Computed values

Q: What does r2SCAN with HSE06 band edges give for Ca2N on a CdS(0001) substrate (remark: this method failed its lab check)?
A: The n-type SBH is -0.22 eV and the p-type SBH is 2.38 eV.

Q: What does r2SCAN with HSE06 band edges give for ZrPt3 on a GaN(0001) substrate (remark: this method failed its lab check)?
A: The n-type SBH is 1.26 eV and the p-type SBH is 1.89 eV.

Q: What does r2SCAN with hybrid band edges give for the amorphous Hf0.6Mg0.4O1.6–monolayer MoTe2 interface (remark: a learned potential made the glass; this method failed its lab check)?
A: The conduction band offset Ec(Hf0.6Mg0.4O1.6) − Ec(MoTe2) is 2.439 eV and the valence band offset Ev(MoTe2) − Ev(Hf0.6Mg0.4O1.6) is 2.426 eV.

Q: What does r2SCAN with HSE06 band edges give for Cr3Ga on Si(111) (remark: this method failed its lab check)?
A: The n-type SBH is 0.35 eV and the p-type SBH is 0.77 eV.

Task: estimate the r2SCAN with HSE06 band edges result for Tm on an InGaAs2(110) substrate (remark: this method failed a lab check: a barrier's change between two contacts on one III–V crystal; this method failed a lab check: a barrier's change between two nitrides or other such compounds on Si or Ge; 4f levels left out).
Answer: n-type SBH -0.31 eV and p-type SBH 0.83 eV

Task: estimate the r2SCAN+rVV10 result for Nb3Sn(111) [Pm-3n]/C(0001) [P63/mmc].
Answer: W_sep 1.10 J m⁻², shortest nearest-neighbor distance across the interface 2.36 Å and contact potential difference Φ(Nb3Sn) − Φ(C) -0.57 eV

Q: What does r2SCAN+rVV10 give for Ta3AlC2(0001) [P63/mmc]/LiB3O5(100) [Pna21]?
A: The shortest nearest-neighbor distance across the interface is 2.17 Å and the interface dipole potential step ΔV is 0.82 eV.

Task: estimate the r2SCAN+rVV10 result for Cmcm ZrSi(010) on Pnma CaZrO3(100) (remark: this method failed a lab check: work of separation).
Answer: W_sep 1.33 J m⁻²

Task: estimate the r2SCAN+rVV10 result for ZrO2(110) [Fm-3m]/AlF3(01-12) [R-3c].
Answer: W_sep 0.55 J m⁻², shortest nearest-neighbor distance across the interface 2.23 Å and interface dipole potential step ΔV 0.54 eV

Task: estimate the r2SCAN+rVV10 with HSE06 band edges result for tetragonal zirconia-structured HfO2(101) covered by Rh(111).
Answer: n-type SBH 2.95 eV

Task: estimate the r2SCAN+rVV10 result for ScPO4(100) covered by CuPd(110) (remark: this method failed a lab check: a work of adhesion's change between two substrates).
Answer: W_sep 0.73 J m⁻², work of adhesion Wad (at most 2γ_metal) 0.73 J m⁻² and equilibrium contact angle 129 deg

Task: estimate the r²SCAN result for O interstitial at the ScSi/Si interface with ScSi(010) ∥ Si(001) (sheet concentration of 1.69×10¹⁴ atoms/cm²) (remark: the Fermi level reaches a band edge; an idealized interface; this method failed its lab check).
Answer: electron SBH -0.02 eV and hole barrier height 0.80 eV

Q: What does HSE06 give for a CuInSe2(110) [I-42d]/CuGaSe2(110) [I-42d] stack (remark: this method missed its lab check)?
A: The conduction band offset Ec(CuInSe2) − Ec(CuGaSe2) is -0.57 eV.

Q: What does r²SCAN give for LaSi on an InAlP2(110) substrate?
A: The interfacial energy is -0.67 J m⁻².

Task: estimate the r2SCAN+rVV10 result for P-3m1 Ca(OH)2(0001) on monolayer MoTe2 (remark: an idealized interface; this method failed its lab check).
Answer: reciprocal of the relaxed-ion interface capacitance per unit area 6.8 m²/F and ΔEOT (relaxed ions) 2.4 Å

Q: What does r2SCAN with hybrid band edges give for amorphous Al0.5Hf0.5O1.07N0.46 on Si (remark: a learned potential made the glass; this method failed its lab check)?
A: The conduction band offset Ec(Al0.5Hf0.5O1.07N0.46) − Ec(Si) is 1.08 eV and the valence band offset Ev(Si) − Ev(Al0.5Hf0.5O1.07N0.46) is 2.577 eV.

Task: estimate the r2SCAN with HSE06's opening result for amorphous SiO2/largely crystalline HfO2 with an oxide layer whose cations are 75% Ag and 25% B (remark: a learned potential made the glass).
Answer: calculated band gap Eg of the slab 3.316 eV

Q: What does r2SCAN+rVV10 give for ThSe(100) [Fm-3m]/Mo2N(001) [I41/amd]?
A: The W_sep is 2.26 J m⁻², the shortest nearest-neighbor distance across the interface is 2.46 Å and the contact potential difference Φ(ThSe) − Φ(Mo2N) is -1.10 eV.

Q: What does r²SCAN give for amorphous Hf0.7Ga0.3O1.85 on InGaP2 (remark: a learned potential made the glass; this method failed its lab check)?
A: The mass density of the insulator is 7.637 g/cm3 and the electronic dielectric constant of the gate insulator is 3.803.

Q: What does r2SCAN+rVV10 give for TiN(001) on Sc2Si2O7(110) (thortveitite structure) (remark: this method failed a lab check: a work of adhesion's change between two substrates)?
A: The W_sep is 1.02 J m⁻², the work of adhesion Wad (at most 2γ_metal) is 1.02 J m⁻² and the equilibrium contact angle is 115 deg.

Task: estimate the r²SCAN result for Bi in place of Si at the interface of Ti5Si3(10-11) on Si(001) (1.69×10¹⁴ per cm²) (remark: another sort of site lies lower; the contact is strongly strained; a lone dopant may differ; an idealized interface; this method failed its lab check).
Answer: energy change on moving the impurity from the main interface site to a substitutional site in the silicon interior 0.79 eV, substitutional impurity energy in the seventh atomic plane of silicon, referenced to the principal interface site 0.73 eV, relative energy (Si site in the 3rd Si atomic layer vs. main interface site) 0.00 eV, substitutional impurity energy in the second atomic plane of silicon, referenced to the principal interface site 0.23 eV, site energy w.r.t. the main interface site (substitutional, 1st Si atomic layer) 0.13 eV and ΔE (substituting for Si in Ti5Si3 atomic layer 2, relative to the main interface site) 0.39 eV

Task: estimate the r²SCAN result for a crystalline Hf3TaN4/amorphous HfO2 stack (remark: a learned potential made the glass; this method failed its lab check).
Answer: EWF 4.354 eV

Task: estimate the r2SCAN with HSE06 band edges result for a BeSb/amorphous HfSiO4 stack (remark: a learned potential made the glass; doubtful).
Answer: p-type SBH 4.678 eV

Task: estimate the r2SCAN+rVV10 with HSE06 band edges result for monolayer WSe2 in contact with MoSi2(110) (remark: this method failed a lab check: a barrier's change between two contacts, against spectra).
Answer: n-type SBH 0.568 eV and p-type SBH 1.181 eV